Calculations on trigonal MoSn₂S₄Se₂ (space group P3̄m1) with vdW-DF-cx yield a DOS within ~0.2 eV of E_F of 0.300 states/eV per atom. Calculations on NiTl2F6 (space group P-3m1) with GGA-PBEsol yield a volume of 14.4 Å³ per atom. Calculations on triclinic Zr₃VTa₆Si₈ (space group P1) with GGA-PBEsol (remark: doubtful) yield a highest spin moment of any atom of 0.376 μB. With B3LYP, we obtain for Ni2In-type SrF2 (space group P63/mmc) (at 6 GPa) a calculated VBM–CBM gap of 8.94 eV. With LDA, we obtain for monoclinic TiTa₂Se₄ (space group C2/m) a DOS within ~0.2 eV of E_F of 0.644 states/eV per atom, a spin polarization near the Fermi level of 12.89 % and a highest spin moment of any atom of 0.574 μB. With r²SCAN, we obtain for orthorhombic PInO₃ (space group Pnma) a crystal density of 5.309 g cm⁻³, a mean nearest-neighbour distance of 1.727 Å, an a-axis lattice constant of 6.340 Å, a b-axis length of 7.793 Å, a lattice constant c of 4.907 Å and a ⟨d⟩ from the P site to its 8 NNs of 2.532 Å. Calculations on tetragonal RbCO (space group I4/mmm) with GGA-PBEsol yield a calculated minimum vertical band gap of 2.289 eV. With GW (G0W0@HSE06), we obtain for monoclinic Mo₃WO₁₂ (space group Cm) (under biaxial strain of +3% in the (001) plane, other dimensions fixed) a calculated VBM–CBM gap of 4.07 eV.